DFT results

compound & space group & system & functional & result \\
\hline
PdAg$_{5}$ & Cmmm, No. 65 & (010) surface plane, d$_{slab}$ = 12.0 Å & HSE12 & workfunction 4.17 eV \\
TaMo$_{3}$S$_{6}$Se$_{2}$ & P$\bar{6}$m2, No. 187 & P-on-S substitution (P$_{\mathrm{S}}$) (site 3 of 3), on 1 of 18 sublattice sites & HSE06+D3(BJ) & density of states within about 0.4 eV of the Fermi energy 0.222 states/eV per atom \\